Crystal; Symmetry; System; Theory; Remark; Refractive index difference ne − no
ordered Hf₀.₇₅Ti₀.₂₅RhAs; P4̄3m, cubic; -; SOGGA11; -; 0.000
CaBiSbTiO₆; R3, rhombohedral; -; GGA-PBEsol; doubtful: two programs disagree under PBEsol; -0.194
CdHfN₂; R3̄m, rhombohedral; -; r²SCAN; doubtful: two programs disagree under PBEsol; -0.181
MgPo; F-43m; -; DFT-LDA; -; 0.000
LiCd₂GaTe₄; I4̄2m, tetragonal; under an applied pressure of 6 GPa; GGA-PBEsol; doubtful: two programs disagree under PBEsol; 0.037
GaAl₂BN₄; I4̄2m, tetragonal; under an applied pressure of 9 GPa; GGA-PBEsol; -; -0.049
MgTlSbCl₆; P312, trigonal; -; GGA-PBEsol; doubtful: two programs disagree under PBEsol; -0.064
LaYCu₂S₄; P3̄m1, trigonal; -; r²SCAN; doubtful: two programs disagree under PBEsol; 0.193
CaV₂PdO₈; P3̄, trigonal; -; GGA-PBEsol; doubtful: two programs disagree under PBEsol; -0.322
Al₅P₂AsN₂; I4̄m2, tetragonal; under an applied pressure of 6 GPa; GGA-PBEsol; doubtful: two programs disagree under PBEsol; 0.066
LiTlS; P3m1, trigonal; -; GGA-PBEsol; doubtful: two programs disagree under PBEsol; 0.125
YScO₂S; P4mm, tetragonal; -; GGA-PBEsol; -; -0.027
MoO3; P63; -; r²SCAN; doubtful: two programs disagree under PBEsol; -0.105
NaBaSeF; P4/nmm, tetragonal; -; r²SCAN+D3(BJ)-ATM; doubtful; -0.085
Cs3NaAu4; Pm-3m; -; GGA-PBEsol; -; 0.000
BeCd₃Te₄; P4̄3m, cubic; -; DFT-LDA; -; 0.000
Ba₂MgS₂I₂; I4/mmm, tetragonal; -; GGA-PBEsol; -; 0.028
ordered Rb₀.₅Na₀.₅LiS; P4mm, tetragonal; -; GGA-PBEsol; -; -0.022
NaLi₂VO₄; I4̄2m, tetragonal; -; r²SCAN; doubtful: two programs disagree under PBEsol; 0.031
Hg₃PbSe₄; P4̄3m, cubic; -; GAM; -; 0.000
HfGeO₄; I4₁/amd, tetragonal; -; GGA-PBEsol; doubtful: two programs disagree under PBEsol; 0.125
NaZnAsO₄; I4̄, tetragonal; -; GGA-PBEsol; -; 0.013
ordered Sc₀.₄In₀.₂Al₀.₄N; R3m, rhombohedral; -; GGA-PBEsol; doubtful: two programs disagree under PBEsol; -0.061
Ra₂LaSbO₆; R3̄, rhombohedral; -; r²SCAN; -; 0.000
ordered Mg₀.₅Cd₀.₅O; R3̄m, rhombohedral; -; GGA-PBEsol; doubtful: two programs disagree under PBEsol; 0.041
RbKLiRhH₆; P3m1, trigonal; -; GGA-PBEsol; doubtful: two programs disagree under PBEsol; 0.065
InHCl; I4/mmm, tetragonal; -; GGA-PBEsol; doubtful: two programs disagree under PBEsol; -0.190
Be₂Zn₃S₄Se; I4̄m2, tetragonal; -; GGA-PBEsol; -; 0.017
BeAl₂SiN₄; I4̄2m, tetragonal; -; GGA-PBEsol; -; 0.001
NaAgF6; R-3; -; r²SCAN; doubtful: two programs disagree under PBEsol; -0.018
HgZn3Te4; P-43m; -; EV93; -; 0.000
CuYCl4; I-4; -; r²SCAN; doubtful: two programs disagree under PBEsol; 0.063